Ag5CdBeAl5Te12 (space group C2); HSEsol; heat of formation -0.45 eV/atom